{"compound": "cubic Pt7Cu", "space_group": "Fm-3m", "system": "[110] axis strained uniaxially by -1%", "method": "DFT (PBE)", "density of states within about 0.2 eV of the Fermi level [states/eV per atom]": 1.163}
{"compound": "tetragonal NbTiSr2O6", "space_group": "P4/mmm", "method": "r2SCAN+rVV10", "density of states within about 0.2 eV of the Fermi level [states/eV per atom]": 0.197}
{"compound": "cubic ordered Ta3Ge0.5Si0.5", "space_group": "Pm-3", "method": "DFT (r2SCAN)", "density of states within about 0.2 eV of the Fermi level [states/eV per atom]": 0.974}
{"compound": "monoclinic Si4GeC2Sn", "space_group": "Pm", "system": "biaxially strained by +4.5% in the (100) plane", "method": "GFN1-xTB (tight binding)", "density of states within about 0.2 eV of the Fermi level [states/eV per atom]": 0.243, "energy relative to the unstrained cell [meV/atom]": 28.84, "mean in-plane stress, positive in tension [GPa]": 5.683}
{"compound": "orthorhombic ordered W0.5Mo0.5N", "space_group": "Pmc2_1", "system": "biaxially strained by -3% in the (100) plane", "method": "DFT (PBE)", "density of states within about 0.2 eV of the Fermi level [states/eV per atom]": 0.352}
{"compound": "PdNiSn2", "space_group": "Pmc21", "system": "-3% uniaxial strain along [010]", "method": "DFT (PBEsol)", "density of states within about 0.2 eV of the Fermi level [states/eV per atom]": 0.297, "uniaxial stress, positive in tension [GPa]": -1.102}
{"compound": "trigonal WTaN2", "space_group": "P3m1", "system": "[0001] axis strained uniaxially by +2%", "method": "DFT (PBE)", "density of states within about 0.2 eV of the Fermi level [states/eV per atom]": 0.823, "mean Fermi velocity [10⁵ m/s]": 2.512, "energy relative to the unstrained cell [meV/atom]": 4.804, "uniaxial stress, positive in tension [GPa]": 6.013}
{"compound": "monoclinic V3Se4", "space_group": "C2/m", "system": "biaxially strained by +2% in the (001) plane", "method": "DFT (PBE)", "density of states within about 0.2 eV of the Fermi level [states/eV per atom]": 0.417, "spin polarisation near the Fermi level [%]": 25.92, "largest spin moment on one atom [μB]": 2.334}
{"compound": "trigonal Sc2LaN3", "space_group": "P-3m1", "system": "lattice parameters set to YSc2N3 values", "method": "DFT (PBEsol)", "remark": "doubtful", "density of states within about 0.2 eV of the Fermi level [states/eV per atom]": 0.075}
{"compound": "tetragonal AgNi", "space_group": "P4/mmm", "method": "RPBE", "remark": "doubtful", "density of states within about 0.2 eV of the Fermi level [states/eV per atom]": 1.265, "spin polarisation near the Fermi level [%]": -63.15}
{"compound": "HfSTe", "system": "atomically thin sheet, biaxial in-plane strain ε = +1%", "method": "DFT (PBEsol)", "density of states within about 0.2 eV of the Fermi level [states/eV per atom]": 0.152}
{"compound": "monoclinic WGeSi", "space_group": "Cm", "system": "biaxially strained by +1% in the (001) plane", "method": "DFT-LDA", "density of states within about 0.2 eV of the Fermi level [states/eV per atom]": 0.207}
{"compound": "WAl2", "space_group": "Cmmm", "system": "on the lattice of TiAl2", "method": "DFT (PBEsol)", "density of states within about 0.2 eV of the Fermi level [states/eV per atom]": 0.720}
{"compound": "cubic lanthanum dihydride", "space_group": "Fm-3m", "system": "lattice parameters set to LuH2 values", "method": "WC", "density of states within about 0.2 eV of the Fermi level [states/eV per atom]": 0.229, "mean Fermi velocity [10⁵ m/s]": 6.934}
{"compound": "TiCd", "space_group": "P4/nmm", "method": "LAK", "density of states within about 0.2 eV of the Fermi level [states/eV per atom]": 0.558, "mean Fermi velocity [10⁵ m/s]": 3.729}
{"compound": "hexagonal NbZrN2", "space_group": "P-6m2", "system": "biaxially strained by +1% in the (0001) plane", "method": "DFT (PBEsol)", "density of states within about 0.2 eV of the Fermi level [states/eV per atom]": 0.416, "mean Fermi velocity [10⁵ m/s]": 4.189, "energy relative to the unstrained cell [meV/atom]": 4.258, "mean in-plane stress, positive in tension [GPa]": 6.009}